Experiment gives TaAl3 (I4/mmm) a formation enthalpy of -95.3 kJ/mol, or -0.247 eV/atom (298 K, Knudsen effusion mass spectrometry). We ran HSE06 on D022 TaAl3 (space group I4/mmm) and found that its enthalpy of formation is -0.4 eV/atom.
When KTP-type KTiO(AsO4) is calculated with revPBE, the clamped-ion dielectric permittivity ε(∞) is 3.62.